Simulation summary

Crystal  Space group  System  Functional  Remark  Result
Pca2₁ HfO2 with 6.25% Si on the cation sites  -  Hf30Si2O64 SQS (one configuration), (111) film strained biaxially by -1%, collective polarization reversal with role reversal of polar and spacer layers  r2SCAN+rVV10  not checked against measurements; another path to the same state is lower  polarisation switching barrier 38.7 meV per formula unit
alpha-Al2O3  R-3c, no. 167  Cu_Al, q = -2, Cu displaced from the lattice site after relaxation  DFT (r2SCAN)  -  d(Cu–O) for the 3 closest O neighboring Cu or its starting site 1.93 Å; Cu–O bond-stretching force constant k (3 closest O among the neighbours of Cu and of its original site) 8.0 eV/Å²; d(Cu–O) for the 4th–6th nearest O atoms among those neighbouring Cu or its original site 2.52 Å; Cu–O bond-stretching force constant (4th to 6th closest O atoms among the neighbours of Cu and of its original site) 0.6 eV/Å²
solid C8H12GeO8 (SMILES CC(=O)[O][Ge]([O]C(C)=O)([O]C(C)=O)[O]C(C)=O)  -  hypothetical P-421c molecular crystal with 2 formula units in the primitive cell, packing taken from the Si analog  rev-vdW-DF2  this method missed its lab check on differences between like compounds  Δ_subE_ZPE -2.5 kJ mol⁻¹
aqueous conversion of [Cu(HS)(H2O)4]⁺ (square pyramidal, doublet) to [Cu(HS)(H2O)3]⁺ (square planar, doublet)  -  balanced by liquid water; ligand, in any protonation state: sulfide  ωB97M-V/SMD//B3LYP-D4 with no outer waters  not checked against measurements  standard-state Gibbs free energy change (25 °C) 8.1 kJ mol⁻¹